## cubic zinc telluride (space group F-43m), under uniaxial tension along [100], all other stress components relaxed
DFT (r2SCAN) results
remark: past the first instability in r2SCAN
minimum eigenvalue of the acoustic tensor at 30% tensile strain: 0.7 GPa
minimum eigenvalue of the acoustic tensor at 32.5% tensile strain: -2.9 GPa
minimum eigenvalue of the acoustic tensor at 37.5% tensile strain: -11.0 GPa

## cubic calcium oxide (space group Fm-3m), under uniaxial tension along [111], all other stress components relaxed
DFT (r2SCAN) results
minimum eigenvalue of the acoustic tensor at 15% tensile strain: 15.9 GPa
minimum eigenvalue of the acoustic tensor at 17.5% tensile strain: 5.3 GPa

## cubic rhodium (space group Fm-3m), constant hydrostatic P = 4 GPa, tension ∥ [111], other σij relaxed, σ and ε referenced to the state under P alone
DFT (r2SCAN) results
remark: run without spin, though a magnetic state lies lower at the highest stress
minimum eigenvalue of the acoustic tensor at 5% tensile strain: 97.3 GPa
minimum eigenvalue of the acoustic tensor at 7.5% tensile strain: 75.1 GPa

## cubic magnesium aluminate (space group Fd-3m), spinel, (111)[11-2] shear, all other stress components relaxed
DFT (r2SCAN) results
remark: past the first instability in r2SCAN
stiffness of the softest long-wavelength acoustic mode at a shear strain of 35%: 68.4 GPa
stiffness of the softest long-wavelength acoustic mode at a shear strain of 38.5%: 65.6 GPa
stiffness of the softest long-wavelength acoustic mode at a shear strain of 42%: 44.7 GPa
stiffness of the softest long-wavelength acoustic mode at a shear strain of 49%: -30.2 GPa

## hexagonal cadmium selenide (space group P63mc), WZ, [0001] tension, other σij = 0
DFT (r2SCAN) results
minimum eigenvalue of the acoustic tensor at 15% tensile strain: 6.9 GPa

## hexagonal tungsten diselenide (space group P63/mmc), 2H polytype, pure shear stress on the (0001) plane in the [1-100] direction
r2SCAN+rVV10 results
stiffness of the softest long-wavelength acoustic mode at a shear strain of 5.2%: 0.8 GPa

## ZnO (space group P63mc), wurtzite structure, in biaxial tension in (10-10), equal strains in the plane, free along its normal
DFT (r2SCAN) results
lowest Christoffel eigenvalue ρv² over all propagation directions (8% biaxial strain): 22.5 GPa
lowest Christoffel eigenvalue ρv² over all propagation directions (12% biaxial strain): 17.0 GPa

## cubic beryllium telluride (space group F-43m), under uniaxial tension along [100], all other stress components relaxed
DFT (r2SCAN) results
remark: past the first instability in r2SCAN
minimum eigenvalue of the acoustic tensor at 30% tensile strain: 1.1 GPa
minimum eigenvalue of the acoustic tensor at 32.5% tensile strain: -233.7 GPa
minimum eigenvalue of the acoustic tensor at 35% tensile strain: -9.0 GPa
minimum eigenvalue of the acoustic tensor at 40% tensile strain: -19.0 GPa

## cubic gallium nitride (space group F-43m), fully relaxed (111)[11-2] shear deformation
DFT (r2SCAN) results
stiffness of the softest long-wavelength acoustic mode at a shear strain of 42%: 20.3 GPa

## hexagonal hafnium diboride (space group P6/mmm), AlB2-type, uniaxial tension along [2-1-10], other stress components relaxed
DFT (r2SCAN) results
minimum eigenvalue of the acoustic tensor at 7.5% tensile strain: 153.4 GPa
minimum eigenvalue of the acoustic tensor at 10% tensile strain: 74.6 GPa

## tetragonal niobium trialuminide (space group I4/mmm), D0₂₂ structure, uniaxial compression along [100], other stresses relaxed
DFT (r2SCAN) results
stiffness of the softest long-wavelength acoustic mode at 8% compressive strain: 66.8 GPa
stiffness of the softest long-wavelength acoustic mode at 10% compressive strain: 52.7 GPa